Relaxed structures from a DFT study of Al on Zr's site in a stack of amorphous ZrO2 between TiN(001) electrodes with 5.2 more O per nm²

They can include metastable forms and reference structures, such as a clean host or a free molecule. Learned potentials proposed many of the starting structures, and made any amorphous part.

A periodic cell (AlN65O116Ti65Zr51), relaxed in r2SCAN:
298
Lattice="10.79 0 0 0 10.79 0 -0.3467 -0.4592 28.3002" pbc="T T T"
Ti 5.018 5.858 0.021
Ti 6.67 8.284 0.025
N 10.375 0.426 0.098
N 7.911 2.082 0.113
N 1.27 2.954 0.141
N 2.911 5.461 0.114
N 7.086 6.241 0.144
N 0.432 7.16 0.099
Ti 2.476 7.53 0.057
N 8.746 8.733 0.137
N 6.239 10.386 0.11
N 3.751 1.273 0.222
N 5.432 3.755 0.15
N 9.59 4.569 0.153
N 4.567 7.9 0.239
N 2.109 9.54 0.249
Ti 4.168 9.944 0.157
N 9.985 2.508 2.149
N 8.326 0.024 2.163
Ti 10.401 0.418 2.168
N 1.669 0.858 2.186
Ti 3.72 1.295 2.236
N 5.833 1.683 2.167
Ti 7.931 2.106 2.199
Ti 1.246 2.907 2.209
N 3.331 3.357 2.151
Ti 5.433 3.761 2.224
N 7.499 4.169 2.182
Ti 9.574 4.591 2.191
N 0.844 5.019 2.158
Ti 2.897 5.407 2.227
N 5 5.829 2.183
Ti 7.106 6.235 2.236
N 9.156 6.668 2.171
Ti 0.406 7.117 2.197
N 2.494 7.495 2.176
N 6.67 8.323 2.187
Ti 8.775 8.755 2.186
N 0.015 9.166 2.23
N 4.169 9.985 2.23
Ti 6.275 10.407 2.233
Ti 4.584 7.887 2.256
Ti 2.038 9.593 2.254
Ti 8.319 0.022 4.32
N 10.392 0.444 4.306
N 3.749 1.272 4.344
Ti 5.832 1.681 4.306
N 7.904 2.099 4.306
Ti 9.976 2.514 4.306
N 1.259 2.938 4.322
Ti 3.333 3.355 4.33
N 5.413 3.762 4.324
Ti 7.496 4.172 4.332
N 9.562 4.594 4.314
Ti 0.839 5.02 4.327
N 2.916 5.425 4.331
Ti 4.997 5.844 4.316
N 7.077 6.251 4.338
Ti 9.149 6.673 4.311
N 0.426 7.088 4.334
Ti 2.495 7.497 4.319
Ti 6.667 8.331 4.296
N 8.731 8.741 4.327
Ti 4.173 9.979 4.303
N 6.245 10.4 4.331
Ti 1.668 0.857 4.375
N 4.585 7.91 4.358
Ti 0.009 9.16 4.372
N 2.089 9.574 4.362
N 8.308 0.028 6.445
Ti 10.381 0.462 6.432
Ti 3.773 1.243 6.448
Ti 7.9 2.097 6.401
N 9.974 2.522 6.436
Ti 1.25 2.956 6.42
Ti 5.398 3.758 6.416
Ti 9.558 4.599 6.445
Ti 2.92 5.456 6.435
N 4.169 9.981 6.438
N 1.68 0.864 6.489
N 5.823 1.69 6.458
N 3.33 3.349 6.482
N 7.481 4.167 6.462
N 0.842 5.017 6.48
N 4.997 5.835 6.468
Ti 7.086 6.258 6.451
N 9.134 6.673 6.462
Ti 0.387 7.074 6.463
N 2.503 7.5 6.471
Ti 4.611 7.933 6.492
N 6.657 8.324 6.478
Ti 8.698 8.725 6.459
N 0.018 9.16 6.489
Ti 2.146 9.558 6.468
Ti 6.204 10.386 6.467
N 10.352 0.475 8.441
N 3.768 1.243 8.536
N 7.907 2.089 8.485
N 5.391 3.765 8.493
N 9.556 4.571 8.457
N 2.933 5.432 8.506
N 7.071 6.181 8.498
N 4.595 7.889 8.482
N 8.739 8.793 8.487
N 6.222 10.449 8.458
Ti 1.676 0.891 8.605
N 1.239 2.951 8.574
N 0.374 7.086 8.556
N 2.125 9.589 8.578
Ti 8.302 0.08 8.69
Ti 3.358 3.384 8.723
Ti 7.505 4.1 8.667
Ti 0.799 5.044 8.739
Ti -0.009 9.159 8.658
Ti 5.764 1.697 8.798
Ti 5.009 5.806 8.788
Ti 2.529 7.479 8.833
Ti 9.966 2.524 8.853
Ti 8.996 6.708 9.055
Ti 6.634 8.372 9.061
Ti 4.203 9.944 9.215
O 7.712 7.638 10.43
O 8.115 0.105 10.5
O 1.431 0.964 10.477
O 7.591 3.885 10.51
O 5.601 9.133 10.454
O 0.1 9.398 10.485
O 5.812 1.875 10.62
O 3.274 3.311 10.572
O 0.909 4.903 10.572
O 5.199 5.907 10.612
O 2.72 7.513 10.566
O 9.994 2.573 10.66
O 9.273 5.916 10.694
O 3.507 10.269 10.905
Al 1.687 10.1 11.103
Zr 1.333 2.922 11.307
Zr 7.287 5.67 11.596
Zr 7.857 1.999 11.702
Zr 9.15 9.484 11.876
Zr 3.878 6.693 12.14
Zr 4.603 2.796 12.282
Zr 10.605 5.752 12.271
O 10.183 7.751 12.408
Zr 5.455 9.928 12.356
O 9.267 0.59 12.534
O 7.31 9.04 12.519
O 6.246 4.036 12.63
O 2.599 1.979 12.676
O 4.056 8.54 12.848
O 1.185 9.98 12.791
O 6.246 1.036 12.892
O 3.712 4.68 12.925
O 1.829 6.71 12.901
O 0.877 4.073 12.986
O 6.17 6.633 13.032
O 8.718 5.29 13.107
O 8.417 2.621 13.557
O 4.088 0.022 13.904
Zr 2.107 0.601 14.132
Zr 0.514 8.283 14.081
O 9.293 9.324 14.109
O 4.724 2.783 14.296
O 3.977 6.564 14.319
Zr 2.131 5.222 14.367
Zr 5.432 5.013 14.465
O 0.137 6.155 14.471
Zr 7.453 8.055 14.466
O 5.923 9.284 14.505
Zr 9.163 0.865 14.561
O 0.32 1.427 14.626
Zr 8.445 4.197 14.978
Zr 3.949 8.696 14.968
Zr 5.461 1.047 15.128
O 2.058 9.409 15.072
O 7.187 6.121 15.289
O 7.391 0.795 15.737
O 6.681 3.749 15.783
O 2.467 1.469 15.968
O 9.332 2.587 15.995
O 1.114 4.19 15.993
O 2.187 6.663 15.97
O -0.084 8.143 16.004
O 4.35 4.896 16.282
O 9.761 0.015 16.448
O 9.264 5.308 16.533
O 4.542 10.281 16.469
Zr 0.605 2.321 16.604
O 4.706 7.692 16.592
O 7.445 8.324 16.562
Zr 0.288 6.183 16.689
O 4.873 1.971 16.823
Zr 8.427 1.04 17.632
Zr 3.447 6.339 17.555
Zr 8.006 6.564 17.604
Zr 0.056 9.428 17.587
Zr 5.492 3.677 17.661
O 1.123 0.415 17.791
Zr 5.715 9.051 17.807
Zr 3.314 0.962 17.88
O 9.968 7.416 18.176
O 9.991 2.234 18.436
O 1.446 5.921 18.414
O 6.968 -0.144 18.49
O 1.919 2.632 18.47
O 7.249 2.654 18.451
O 6.585 5.412 18.521
O 1.807 8.735 18.486
O 4.035 4.794 18.749
O 4.473 10.279 19.022
O 9.656 10.357 19.031
O 4.431 7.616 19.055
O 7.149 7.937 19.086
O 4.463 2.236 19.186
O 9.216 5.291 19.203
Zr 0.431 1.183 19.688
O 2.379 0.397 19.938
Zr 0.036 6.514 19.937
Zr 2.914 3.656 20.003
Zr 8.198 3.74 19.965
Zr 3.039 9.043 20.018
Zr 5.95 0.908 20.169
Zr 5.92 6.68 20.41
Zr 8.212 9.36 20.479
O 10.012 8.217 20.729
O 8.017 0.698 20.762
O 6.454 2.747 20.974
O 1.652 7.646 21.006
O 6.225 9.745 20.989
O 1.293 2.562 21.085
O 1.742 5.085 21.088
O 9.519 2.89 21.246
O 7.225 5.102 21.229
O 4.558 5.32 21.36
O 0.228 0.228 21.593
O 10.034 5.588 21.647
O 7.311 7.579 21.593
O 4.382 7.825 21.599
O 3.691 2.934 21.687
O 4.68 0.65 21.822
Zr 2.646 1.096 21.985
O 2.75 9.775 21.994
Zr 2.883 6.347 22.319
Zr 0.493 8.934 22.321
Zr 5.573 3.788 22.421
Zr 0.299 4.034 22.396
O 8.912 9.738 22.445
Zr 9.057 1.135 22.493
Zr 5.013 9.562 22.651
Zr 8.263 6.205 22.753
O 7.731 2.379 23.493
O 9.985 7.639 23.554
O 1.921 7.744 23.566
O 10.403 2.502 23.69
O 6.696 5.104 23.734
O 2.123 1.8 23.838
O 1.47 5.134 23.791
O 3.975 5.702 23.986
O 6.614 9.933 23.973
O 1.053 10.083 24.024
O 4.879 2.875 24.062
O 9.524 4.949 24.054
O 7.515 7.402 24.292
O 3.957 -0.206 24.373
O 9.429 0.287 24.423
O 4.638 8.232 24.399
Zr 8.594 9.187 24.472
Zr 8.623 3.318 24.93
Zr 5.701 6.528 24.92
Zr 0.464 1.048 24.971
Zr 2.465 9.015 25.039
Zr 3.79 1.759 25.154
Zr -0.259 6.436 25.276
Zr 2.709 5.179 25.567
Zr 5.636 9.813 25.781
O 9.951 8.285 26.02
O 1.969 7.102 26.201
O 2.003 1.172 26.345
O 9.807 2.174 26.304
O 7.224 3.644 26.35
O 0.676 4.779 26.323
O 7.742 10.091 26.331
O 5.311 1.016 26.417
O 3.159 3.368 26.354
O 4.609 5.621 26.444
O 8.947 5.925 26.409
O 6.166 7.887 26.49
O 0.816 9.974 26.52
O 3.744 9.413 26.615
Ti -0.256 8.826 27.754
Ti 1.418 0.344 27.968
Ti 7.141 3.697 28.111
Ti 7.953 10.325 28.125
Ti 9.66 2.074 28.162
Ti 2.954 2.899 28.239
Ti 0.507 4.55 28.161
Ti 8.81 6.214 28.175
Ti 5.474 1.251 28.289

A periodic cell (AlN65O116Ti65Zr51), relaxed in r2SCAN:
298
Lattice="10.79 0 0 0 10.79 0 -0.3467 -0.4592 28.3002" pbc="T T T"
Ti 5.017 5.844 0.021
Ti 6.669 8.269 0.027
N 10.374 0.412 0.092
N 7.91 2.068 0.113
N 1.268 2.938 0.14
N 5.429 3.74 0.149
N 2.909 5.447 0.107
N 7.084 6.226 0.136
N 0.429 7.143 0.09
Ti 2.474 7.515 0.057
N 8.746 8.716 0.13
N 6.237 10.372 0.109
N 3.752 1.257 0.222
N 9.588 4.553 0.15
N 4.566 7.885 0.234
N 2.108 9.525 0.244
Ti 4.168 9.929 0.159
N 9.983 2.492 2.148
N 3.328 3.34 2.149
N 8.324 0.007 2.155
Ti 10.398 0.402 2.166
N 1.667 0.842 2.181
Ti 3.716 1.278 2.235
N 5.831 1.667 2.166
Ti 7.93 2.09 2.198
Ti 1.243 2.893 2.206
Ti 5.43 3.744 2.222
N 7.497 4.152 2.178
Ti 9.572 4.574 2.187
N 0.842 5.002 2.152
Ti 2.894 5.391 2.221
N 4.997 5.811 2.176
Ti 7.104 6.217 2.229
N 9.153 6.65 2.16
Ti 0.403 7.098 2.19
N 2.491 7.478 2.168
Ti 4.58 7.869 2.249
N 6.668 8.306 2.18
Ti 8.773 8.738 2.175
N 0.013 9.15 2.212
Ti 2.035 9.577 2.249
N 4.167 9.968 2.227
Ti 6.275 10.391 2.232
Ti 8.318 0.003 4.312
N 10.388 0.424 4.304
N 3.746 1.254 4.341
Ti 5.829 1.665 4.304
N 7.902 2.08 4.304
Ti 9.976 2.495 4.309
N 1.256 2.919 4.323
Ti 3.326 3.335 4.326
N 5.409 3.743 4.319
Ti 7.496 4.154 4.328
N 9.56 4.577 4.309
Ti 0.836 5.002 4.322
N 2.913 5.407 4.325
Ti 4.993 5.825 4.306
N 7.073 6.232 4.327
Ti 9.148 6.659 4.299
N 0.422 7.072 4.327
Ti 2.49 7.48 4.308
N 4.582 7.892 4.347
Ti 6.663 8.312 4.286
N 8.729 8.723 4.315
Ti 0.001 9.14 4.349
Ti 4.17 9.962 4.298
N 6.242 10.383 4.327
Ti 1.663 0.838 4.37
N 2.084 9.555 4.353
N 8.301 0.007 6.446
Ti 10.375 0.421 6.432
Ti 3.77 1.223 6.445
Ti 7.896 2.074 6.401
N 9.972 2.501 6.444
Ti 1.25 2.936 6.427
Ti 5.389 3.736 6.409
Ti 9.559 4.588 6.435
Ti 2.914 5.437 6.434
Ti 7.081 6.237 6.434
N 9.132 6.658 6.45
N 4.166 9.961 6.431
N 1.676 0.838 6.486
N 5.82 1.671 6.459
N 3.324 3.328 6.48
N 7.48 4.147 6.454
N 0.839 5.002 6.476
N 4.991 5.814 6.456
Ti 0.385 7.071 6.46
N 2.501 7.48 6.458
Ti 4.604 7.915 6.475
N 6.65 8.304 6.461
Ti 8.691 8.707 6.464
N 0.009 9.139 6.464
Ti 2.137 9.533 6.452
Ti 6.202 10.37 6.452
N 10.345 0.445 8.437
N 9.555 4.567 8.449
N 3.766 1.228 8.529
N 7.907 2.071 8.48
N 5.382 3.745 8.486
N 2.929 5.404 8.495
N 7.067 6.153 8.465
N 0.387 7.069 8.542
N 4.602 7.874 8.458
N 8.69 8.762 8.452
N 6.203 10.422 8.47
Ti 1.689 0.799 8.591
N 1.236 2.941 8.567
Ti 7.514 4.094 8.642
N 2.13 9.565 8.561
Ti 8.285 0.052 8.717
Ti 3.338 3.349 8.73
Ti 0.801 5.049 8.716
Ti -0.006 9.147 8.748
Ti 5.768 1.702 8.795
Ti 9.97 2.503 8.802
Ti 5 5.771 8.771
Ti 2.539 7.494 8.833
Ti 8.994 6.7 9.047
Ti 6.632 8.313 9.027
Ti 4.291 9.922 9.205
O 1.376 0.97 10.432
O 7.665 7.553 10.402
O 8.082 0.123 10.531
O 7.615 3.909 10.501
O 2.805 7.458 10.543
O 5.59 9.032 10.453
O 10.587 9.282 10.459
O 5.859 1.921 10.614
O 9.989 2.59 10.633
O 3.246 3.249 10.6
O 0.911 4.915 10.57
O 5.211 5.853 10.588
O 9.322 5.948 10.699
O 3.809 10.527 10.982
Zr 1.251 2.958 11.264
Al 2.22 0.062 11.633
Zr 7.309 5.68 11.566
Zr 7.867 2.043 11.705
Zr 9.179 9.559 11.927
Zr 3.93 6.692 12.126
Zr 4.646 2.787 12.261
Zr 10.627 5.783 12.28
Zr 5.507 9.919 12.345
O 9.309 0.673 12.547
O 10.149 7.763 12.51
O 7.347 8.982 12.519
O 2.485 1.654 12.58
O 6.255 3.98 12.62
O 4.073 8.555 12.839
O 1.261 10.02 12.848
O 6.259 1.035 12.898
O 3.725 4.664 12.928
O 1.843 6.731 12.906
O 0.923 4.058 12.98
O 6.11 6.58 12.976
O 8.733 5.29 13.092
O 8.417 2.655 13.585
O 4.076 -0.004 13.932
Zr 0.557 8.306 14.074
O 9.308 9.424 14.145
O 4.64 2.715 14.268
O 3.979 6.574 14.315
Zr 2.127 0.605 14.396
Zr 5.432 5.025 14.444
Zr 2.154 5.253 14.377
O 0.162 6.156 14.48
Zr 7.516 8.099 14.492
O 5.954 9.294 14.507
Zr 9.18 0.916 14.585
O 0.342 1.473 14.729
Zr 8.446 4.24 14.977
Zr 3.981 8.701 14.962
Zr 5.477 1.035 15.135
O 7.196 6.148 15.233
O 2.08 9.449 15.178
O 7.405 0.82 15.747
O 6.661 3.772 15.75
O 9.322 2.641 16.032
O 1.123 4.242 16.027
O 2.199 6.714 15.967
O -0.079 8.179 15.99
O 2.498 1.606 16.085
O 4.336 4.905 16.252
O 9.75 0.048 16.479
O 9.264 5.358 16.532
O 4.561 10.29 16.47
O 4.738 7.7 16.588
O 7.472 8.347 16.575
Zr 0.576 2.41 16.688
Zr 0.295 6.229 16.687
O 4.921 1.963 16.85
Zr 3.456 6.357 17.547
Zr 5.495 3.698 17.647
Zr 8.02 6.588 17.638
Zr 0.051 9.466 17.596
Zr 8.419 1.064 17.654
O 1.116 0.463 17.81
Zr 5.713 9.074 17.816
Zr 3.317 1.015 17.95
O 9.977 7.451 18.181
O 1.452 5.966 18.413
O 6.965 -0.123 18.503
O 9.979 2.276 18.472
O 1.899 2.675 18.543
O 7.25 2.691 18.462
O 6.569 5.442 18.51
O 1.795 8.781 18.502
O 4.022 4.796 18.719
O 4.471 10.302 19.034
O 9.654 10.383 19.05
O 4.422 7.638 19.052
O 7.145 7.956 19.099
O 4.467 2.269 19.214
O 9.198 5.326 19.2
Zr 0.432 1.219 19.724
Zr 0.04 6.537 19.943
O 2.381 0.426 19.958
Zr 8.201 3.759 19.98
Zr 3.034 9.061 20.025
Zr 2.934 3.703 20.053
Zr 5.951 0.924 20.198
Zr 5.913 6.699 20.415
Zr 8.211 9.378 20.494
O 10.007 8.229 20.736
O 8.011 0.712 20.781
O 6.463 2.762 20.999
O 1.648 7.666 21.01
O 6.219 9.755 20.996
O 1.304 2.583 21.13
O 1.731 5.112 21.099
O 7.212 5.125 21.226
O 9.523 2.895 21.251
O 4.53 5.311 21.323
O 0.229 0.241 21.606
O 10.021 5.594 21.636
O 7.303 7.595 21.604
O 4.383 7.823 21.605
O 3.697 2.945 21.723
O 4.685 0.665 21.843
Zr 2.649 1.106 22.015
O 2.759 9.785 21.995
Zr 2.879 6.365 22.332
Zr 0.489 8.947 22.332
Zr 5.566 3.804 22.437
Zr 0.29 4.05 22.413
Zr 9.055 1.146 22.515
O 8.913 9.748 22.453
Zr 5.011 9.565 22.663
Zr 8.264 6.22 22.755
O 7.74 2.385 23.517
O 9.99 7.646 23.555
O 1.922 7.763 23.569
O 10.407 2.509 23.699
O 6.703 5.113 23.734
O 1.465 5.157 23.797
O 2.129 1.819 23.858
O 9.533 4.953 24.039
O 3.981 5.688 23.974
O 6.615 9.935 23.977
O 1.061 10.104 24.02
O 4.895 2.876 24.076
O 7.52 7.405 24.299
O 3.953 -0.208 24.376
O 9.439 0.284 24.433
O 4.644 8.227 24.396
Zr 8.596 9.189 24.485
Zr 5.701 6.529 24.924
Zr 0.467 1.06 24.983
Zr 8.629 3.336 24.95
Zr 2.45 9.026 25.057
Zr 3.803 1.759 25.167
Zr -0.249 6.431 25.279
Zr 2.713 5.171 25.571
Zr 5.638 9.806 25.787
O 9.948 8.273 26.023
O 1.962 7.091 26.195
O 2.012 1.155 26.349
O 9.806 2.175 26.306
O 0.679 4.763 26.318
O 7.743 10.08 26.332
O 5.317 1.005 26.42
O 3.158 3.359 26.356
O 7.213 3.636 26.351
O 4.605 5.615 26.439
O 8.953 5.894 26.398
O 6.166 7.879 26.489
O 0.822 9.957 26.517
O 3.747 9.402 26.615
Ti -0.258 8.81 27.761
Ti 1.418 0.327 27.971
Ti 7.136 3.682 28.114
Ti 7.954 10.312 28.13
Ti 9.658 2.058 28.167
Ti 2.952 2.882 28.245
Ti 0.506 4.535 28.157
Ti 8.809 6.197 28.168
Ti 5.473 1.235 28.295

A periodic cell (AlN65O116Ti65Zr51), relaxed in r2SCAN:
298
Lattice="10.79 0 0 0 10.79 0 -0.3467 -0.4592 28.3002" pbc="T T T"
Ti 5.017 5.868 0.027
Ti 6.666 8.294 0.03
N 10.37 0.438 0.11
N 7.908 2.093 0.122
N 1.267 2.964 0.149
N 2.909 5.469 0.128
N 0.43 7.169 0.109
Ti 2.472 7.54 0.061
N 8.742 8.744 0.147
N 6.235 10.395 0.118
N 3.748 1.284 0.228
N 5.429 3.765 0.159
N 9.589 4.577 0.163
N 7.082 6.251 0.156
N 4.564 7.909 0.249
Ti 4.164 9.953 0.162
N 2.105 9.55 0.254
N 8.322 0.035 2.173
Ti 10.398 0.429 2.177
N 1.666 0.869 2.194
Ti 3.717 1.305 2.244
N 5.83 1.694 2.176
Ti 7.928 2.117 2.208
N 9.982 2.518 2.161
Ti 1.244 2.918 2.221
N 3.328 3.367 2.164
Ti 5.43 3.771 2.235
N 7.496 4.179 2.193
Ti 9.571 4.599 2.201
N 0.842 5.029 2.171
Ti 2.894 5.418 2.241
N 4.997 5.84 2.196
Ti 7.102 6.244 2.247
N 9.153 6.677 2.18
Ti 0.404 7.126 2.208
N 2.491 7.505 2.187
N 6.666 8.333 2.196
Ti 8.771 8.767 2.197
N 0.011 9.176 2.239
N 4.165 9.995 2.238
Ti 6.27 10.418 2.243
Ti 4.579 7.899 2.267
Ti 2.035 9.604 2.263
Ti 8.315 0.034 4.331
N 10.39 0.455 4.317
Ti 5.828 1.695 4.316
N 7.901 2.111 4.316
Ti 9.975 2.524 4.321
N 1.257 2.948 4.337
Ti 3.33 3.367 4.346
N 5.409 3.774 4.336
Ti 7.492 4.183 4.344
N 9.56 4.604 4.326
Ti 0.838 5.028 4.342
N 2.912 5.437 4.347
Ti 4.992 5.855 4.331
Ti 9.148 6.683 4.321
N 0.422 7.099 4.345
Ti 2.489 7.511 4.334
Ti 6.663 8.34 4.308
N 8.727 8.751 4.333
Ti 4.168 9.992 4.314
N 6.241 10.411 4.339
Ti 1.667 0.868 4.377
N 3.745 1.285 4.355
N 7.073 6.262 4.35
N 4.58 7.922 4.371
Ti 0.006 9.171 4.38
N 2.085 9.586 4.374
Ti 10.384 0.472 6.441
Ti 7.898 2.111 6.411
Ti 1.25 2.956 6.436
Ti 5.394 3.774 6.43
N 8.304 0.041 6.452
N 1.677 0.873 6.498
Ti 3.766 1.258 6.465
N 5.821 1.706 6.466
N 9.973 2.531 6.452
N 3.326 3.364 6.5
N 7.479 4.181 6.476
Ti 9.558 4.611 6.46
N 0.842 5.025 6.499
Ti 2.914 5.472 6.453
N 4.991 5.85 6.486
Ti 7.081 6.267 6.463
N 9.131 6.683 6.471
Ti 0.384 7.083 6.473
N 2.495 7.515 6.496
Ti 4.604 7.944 6.504
N 6.651 8.335 6.494
Ti 8.69 8.734 6.457
N 0.011 9.17 6.493
Ti 2.141 9.577 6.483
N 4.165 9.994 6.452
Ti 6.197 10.401 6.471
N 10.35 0.481 8.452
N 3.773 1.268 8.536
N 7.904 2.102 8.496
N 5.387 3.783 8.511
N 9.557 4.578 8.469
N 7.067 6.198 8.519
N 4.574 7.902 8.501
N 8.729 8.799 8.486
N 6.219 10.465 8.463
N 1.242 2.94 8.602
N 2.924 5.472 8.552
N 0.37 7.09 8.567
N 2.12 9.609 8.586
Ti 8.291 0.093 8.692
Ti 1.675 0.875 8.669
Ti 3.358 3.383 8.734
Ti 7.499 4.117 8.687
Ti -0.045 9.17 8.658
Ti 5.768 1.723 8.805
Ti 9.967 2.529 8.849
Ti 0.809 5.059 8.76
Ti 4.987 5.831 8.81
Ti 2.509 7.529 8.843
Ti 9.016 6.699 9.07
Ti 6.68 8.351 9.057
Ti 4.279 9.943 9.215
O 7.76 7.64 10.445
O 5.655 9.109 10.445
O 8.111 0.102 10.502
O 1.47 0.851 10.504
O 7.59 3.892 10.524
O 0.075 9.356 10.473
O 5.829 1.89 10.623
O 3.271 3.299 10.581
O 0.926 4.884 10.586
O 5.146 5.964 10.641
O 2.575 7.838 10.62
O 10.003 2.553 10.663
O 9.279 5.887 10.706
O 3.625 10.325 10.903
Al 1.806 9.85 11.032
Zr 1.337 2.867 11.308
Zr 7.3 5.681 11.624
Zr 7.883 1.983 11.688
Zr 9.168 9.466 11.868
Zr 3.781 6.72 12.129
Zr 4.608 2.799 12.285
Zr 10.604 5.71 12.276
Zr 5.474 9.938 12.338
O 10.165 7.712 12.424
O 9.292 0.576 12.522
O 7.328 9.052 12.522
O 6.232 4.073 12.637
O 2.613 1.965 12.675
O 1.268 9.87 12.743
O 4.088 8.534 12.833
O 6.251 1.038 12.89
O 3.707 4.684 12.921
O 1.809 6.665 12.866
O 0.883 4.029 12.983
O 8.729 5.248 13.116
O 6.269 6.652 13.102
O 8.414 2.598 13.55
O 4.095 0.006 13.903
Zr 2.103 0.548 14.083
Zr 0.518 8.251 14.073
O 9.322 9.322 14.104
O 4.727 2.781 14.288
O 3.978 6.576 14.284
Zr 2.137 5.167 14.372
Zr 9.166 0.842 14.549
Zr 5.451 5.038 14.454
O 0.156 6.114 14.47
Zr 7.467 8.057 14.467
O 5.941 9.292 14.505
O 0.329 1.385 14.593
Zr 8.459 4.17 14.985
Zr 3.969 8.702 14.962
Zr 5.466 1.042 15.117
O 2.065 9.376 15.072
O 7.225 6.125 15.352
O 7.396 0.783 15.737
O 6.685 3.739 15.767
O 2.468 1.413 15.941
O 9.352 2.56 15.979
O 1.137 4.144 15.983
O 2.196 6.62 15.96
O -0.08 8.108 15.998
O 4.363 4.897 16.265
O 9.781 0.001 16.442
O 9.286 5.263 16.548
O 4.554 10.275 16.471
Zr 0.622 2.267 16.584
O 4.713 7.683 16.58
O 7.454 8.335 16.57
Zr 0.3 6.15 16.69
O 4.865 1.97 16.807
Zr 3.456 6.326 17.548
Zr 8.437 1.017 17.626
Zr 5.504 3.664 17.647
Zr 8.01 6.549 17.576
Zr 0.067 9.399 17.578
O 1.137 0.385 17.79
Zr 5.728 9.034 17.804
Zr 3.327 0.935 17.866
O 9.98 7.391 18.172
O 10.001 2.204 18.427
O 7.259 2.64 18.434
O 1.46 5.896 18.412
O 6.976 -0.158 18.491
O 1.932 2.603 18.453
O 6.599 5.398 18.513
O 1.819 8.707 18.481
O 4.046 4.774 18.736
O 4.442 7.597 19.049
O 4.481 10.259 19.022
O 9.667 10.327 19.023
O 7.159 7.919 19.081
O 4.473 2.213 19.177
O 9.237 5.267 19.212
Zr 0.44 1.156 19.681
O 2.387 0.372 19.938
Zr 0.043 6.491 19.936
Zr 2.92 3.634 19.984
Zr 8.208 3.722 19.957
Zr 3.048 9.023 20.018
Zr 5.957 0.892 20.164
Zr 5.934 6.663 20.403
Zr 8.222 9.341 20.475
O 10.019 8.196 20.732
O 8.031 0.684 20.753
O 6.462 2.732 20.963
O 1.661 7.632 21.008
O 6.237 9.732 20.992
O 1.3 2.543 21.073
O 1.752 5.066 21.079
O 9.527 2.876 21.244
O 7.237 5.085 21.227
O 4.57 5.307 21.36
O 0.235 0.209 21.593
O 7.321 7.563 21.59
O 4.392 7.812 21.594
O 3.698 2.921 21.674
O 10.047 5.575 21.661
O 4.692 0.641 21.822
Zr 2.657 1.083 21.979
O 2.768 9.762 22.001
Zr 2.892 6.329 22.312
Zr 0.496 8.915 22.324
Zr 5.582 3.772 22.414
Zr 0.313 4.014 22.391
O 8.917 9.726 22.445
Zr 9.062 1.124 22.486
Zr 5.018 9.552 22.648
Zr 8.268 6.191 22.755
O 7.729 2.369 23.483
O 9.987 7.63 23.563
O 1.927 7.724 23.565
O 10.404 2.493 23.691
O 6.695 5.097 23.732
O 2.123 1.782 23.832
O 1.486 5.105 23.785
O 3.98 5.705 23.991
O 6.616 9.925 23.978
O 1.056 10.063 24.03
O 4.873 2.873 24.058
O 9.518 4.944 24.076
O 7.515 7.394 24.292
O 3.967 -0.206 24.378
O 9.428 0.282 24.423
O 4.635 8.231 24.404
Zr 8.593 9.183 24.473
Zr 8.622 3.302 24.927
Zr 5.704 6.524 24.923
Zr 0.467 1.034 24.972
Zr 2.481 9 25.029
Zr 3.787 1.759 25.156
Zr -0.273 6.438 25.292
Zr 2.708 5.182 25.564
Zr 5.635 9.819 25.785
O 9.948 8.293 26.026
O 1.973 7.106 26.208
O 2 1.182 26.348
O 9.807 2.17 26.309
O 0.675 4.788 26.332
O 7.741 10.099 26.338
O 5.308 1.023 26.423
O 3.159 3.374 26.359
O 7.231 3.649 26.354
O 8.937 5.942 26.427
O 4.608 5.625 26.452
O 6.166 7.892 26.494
O 0.801 9.992 26.53
O 3.741 9.416 26.62
Ti -0.26 8.841 27.76
Ti 1.413 0.358 27.973
Ti 7.949 -0.456 28.13
Ti 7.14 3.706 28.115
Ti 9.658 2.081 28.165
Ti 2.953 2.91 28.243
Ti 0.504 4.558 28.169
Ti 8.806 6.227 28.193
Ti 5.47 1.26 28.295
